Computed values

1. CoPt2Ni2 (I4mm, tetragonal): EAM (force field) (remark: without LO-TO splitting) highest phonon wavenumber at q = 0 (without LO–TO splitting) 275 1/cm
2. B2 TiAl: EAM (force field) (remark: without LO-TO splitting) highest phonon wavenumber at q = 0 (without LO–TO splitting) 245 1/cm
3. Ti2TaMoSi4 (Pmm2, orthorhombic): PET-OMat-S (machine-learned potential) (remark: without LO-TO splitting) highest phonon wavenumber at q = 0 (without LO–TO splitting) 411 1/cm
4. InGaPAs (P3m1): r²SCAN (remark: without LO-TO splitting) highest phonon wavenumber at q = 0 (without LO–TO splitting) 342 1/cm
5. Ta3N2 (R-3c, rhombohedral): HSE06 (remark: without LO-TO splitting) highest phonon wavenumber at q = 0 (without LO–TO splitting) 642 1/cm
6. TiW2Pt (Ama2, orthorhombic): PET-OMAD-S (machine-learned potential) (remark: without LO-TO splitting) highest phonon wavenumber at q = 0 (without LO–TO splitting) 345 1/cm
7. LiSrP (P-6m2), +2.4% biaxial strain in the (11-20) plane, other dimensions held: PBEsol (remark: without LO-TO splitting) highest phonon wavenumber at q = 0 (without LO–TO splitting) 418 1/cm
8. CdAlBiS (R3m): PBEsol (remark: without LO-TO splitting) highest phonon wavenumber at q = 0 (without LO–TO splitting) 397 1/cm
9. MgCl2 (P42/mnm): PBEsol (remark: without LO-TO splitting) highest phonon wavenumber at q = 0 (without LO–TO splitting) 316 1/cm
10. AuIn (Pm-3m, cubic): HSE06 (remark: without LO-TO splitting) highest phonon wavenumber at q = 0 (without LO–TO splitting) 77 1/cm
11. Sc2Hf2O5Se2 (I4/mmm, tetragonal): r²SCAN (remark: without LO-TO splitting) highest phonon wavenumber at q = 0 (without LO–TO splitting) 855 1/cm
12. SrHg2As2 (R-3m, rhombohedral): PBEsol (remark: without LO-TO splitting) highest phonon wavenumber at q = 0 (without LO–TO splitting) 168 1/cm
13. RbCa2TaO5 (Immm, orthorhombic): PBEsol (remark: without LO-TO splitting) highest phonon wavenumber at q = 0 (without LO–TO splitting) 727 1/cm
14. LaReSi2 (Cmcm, orthorhombic): r²SCAN (remark: without LO-TO splitting) highest phonon wavenumber at q = 0 (without LO–TO splitting) 416 1/cm
15. AgIn2NiBiSb (C2, monoclinic), at 4 GPa: r²SCAN (remark: without LO-TO splitting) highest phonon wavenumber at q = 0 (without LO–TO splitting) 173 1/cm
16. Zr3Ti6CN2 (C2/m, monoclinic), +0.8% biaxial strain in the (001) plane: r²SCAN (remark: without LO-TO splitting) highest phonon wavenumber at q = 0 (without LO–TO splitting) 645 1/cm
17. Zr2WMo (P4mm): PBEsol (remark: without LO-TO splitting) highest phonon wavenumber at q = 0 (without LO–TO splitting) 233 1/cm
18. GaAl4As3P2 (R3m, rhombohedral): PET-OMAD-S (machine-learned potential) (remark: without LO-TO splitting) highest phonon wavenumber at q = 0 (without LO–TO splitting) 442 1/cm
19. graphite (C) (P63/mmc), +2% uniaxial strain along [1-100], other dimensions held: LDA (remark: doubtful; without LO-TO splitting) highest phonon wavenumber at q = 0 (without LO–TO splitting) 1576 1/cm; vs lab value: unstrained C (graphite, P63/mmc): highest zone-centre phonon = 1587 cm⁻¹ (single crystal, E1u mode, infrared-active)
20. Li2MgTiSe4 (I-4, tetragonal): r²SCAN (remark: without LO-TO splitting) highest phonon wavenumber at q = 0 (without LO–TO splitting) 349 1/cm
21. MgLaLuSiO6 (R3, rhombohedral): r²SCAN+D4 (remark: without LO-TO splitting) highest phonon wavenumber at q = 0 (without LO–TO splitting) 771 1/cm
22. Mn2As (P4/nmm, tetragonal), +3% uniaxial strain along [100], other dimensions held: PET-OMat-S (machine-learned potential) (remark: without LO-TO splitting) highest phonon wavenumber at q = 0 (without LO–TO splitting) 291 1/cm
23. Zn7S5SeTe (R3m): MACE-MPA-0 (machine-learned potential) (remark: without LO-TO splitting) highest phonon wavenumber at q = 0 (without LO–TO splitting) 261 1/cm
24. Li7TaO6 (R3), +2.4% biaxial strain in the (0001) plane: PBEsol (remark: without LO-TO splitting) highest phonon wavenumber at q = 0 (without LO–TO splitting) 723 1/cm